compound, space group, case, experiment, method, result
PbSiGe2, P3m1, -, -, PBEsol, crystal density 6.082 g/cm^3; mean nearest-neighbour distance 2.505 Å; lattice parameter a 4.160 Å; cell parameter along the c axis 13.87 Å; ⟨d⟩ from the Pb site to its 4 NNs 2.646 Å
YPt2SnP, P4/nmm, -, -, PBEsol, crystal density 10.90 g/cm^3; mean nearest-neighbour distance 2.631 Å; lattice parameter a 4.394 Å; cell parameter along the c axis 9.924 Å; ⟨d⟩ from the Sn site to its 5 NNs 2.625 Å
BiTlTe2, I4/mcm, -, BiTlTe2 (R-3m): density = 8.06 g/cm³, PBEsol, crystal density 8.367 g/cm^3; mean nearest-neighbour distance 3.165 Å; lattice parameter a 8.319 Å; cell parameter along the c axis 7.669 Å; ⟨d⟩ from the Bi site to its 4 NNs 3.033 Å
NiTe, R3m, -, "NiTe (imgreite, P63/mmc): density = 8.47 g/cm³ (calculated from X-ray cell)", PBEsol, crystal density 8.417 g/cm^3; mean nearest-neighbour distance 2.498 Å; lattice parameter a 10.31 Å; cell parameter along the c axis 3.591 Å; ⟨d⟩ from the Te site to its 5 NNs 2.548 Å
TlSe, P63/mmc, started as wurtzite, "TlSe (tetragonal, I4/mcm): density = 8.15 g/cm³", r2SCAN, crystal density 7.048 g/cm^3; mean nearest-neighbour distance 2.911 Å; lattice parameter a 5.146 Å; cell parameter along the c axis 5.823 Å; shortest Tl nearest-neighbor distance 2.911 Å
TiTaRuCu, F-43m, (001) in-plane biaxial strain of -0.8%, -, PBE, crystal density 10.73 g/cm^3; mean nearest-neighbour distance 2.704 Å; shortest Cu–neighbor distance in the first coordination shell 2.704 Å; longest center-to-vertex distance in the Cu coordination polyhedron 2.704 Å; out-of-plane strain normal to (001) 1.526 %
TaTiC2, P-6m2, -, -, PBE, crystal density 8.269 g/cm^3; mean nearest-neighbour distance 2.119 Å; lattice parameter a 3.670 Å; cell parameter along the c axis 4.354 Å; ⟨d⟩ from the Ti site to its 5 NNs 2.142 Å
CuAu-ordered InGaSb2, P-4m2, -, -, PBEsol, crystal density 5.633 g/cm^3; mean nearest-neighbour distance 2.706 Å; lattice parameter a 4.463 Å; cell parameter along the c axis 6.334 Å; ⟨d⟩ from the Sb site to its 4 NNs 2.738 Å
Pd4GeSi3, Pm, -, -, PBE, crystal density 7.837 g/cm^3; mean nearest-neighbour distance 2.473 Å; lattice parameter a 5.717 Å; cell parameter along the b axis 3.446 Å; cell parameter along the c axis 6.266 Å; cell angle beta (conventional cell) 90.03 degrees
LaYGa2O6, R32, -, -, PBE, crystal density 6.519 g/cm^3; mean nearest-neighbour distance 2.061 Å; lattice parameter a 5.546 Å; cell parameter along the c axis 13.29 Å; ⟨d⟩ from the Ga site to its 6 NNs 2.003 Å
ZrSnSi8C10, R3m, -, -, PBEsol, crystal density 4.046 g/cm^3; mean nearest-neighbour distance 1.908 Å; lattice parameter a 3.164 Å; cell parameter along the c axis 78.78 Å; ⟨d⟩ from the Zr site to its 4 NNs 2.122 Å
In3B5N8, P3m1, -, -, PBE+D3(BJ), crystal density 4.660 g/cm^3; mean nearest-neighbour distance 1.808 Å; lattice parameter a 2.652 Å; cell parameter along the c axis 29.87 Å; mean first-shell distance at the In site 2.283 Å